Calculated properties

According to DFT (r2SCAN), the point defect Mn_Sn (site 3 of 4) in SnGe [P3m1] (1/16 substitution) (remark: doubtful: the moment doesn't fit the electron count, so bands are partly filled on this k-mesh) has a total magnetic moment per cell of 4.555 μB and a largest on-site spin moment of 4.030 μB.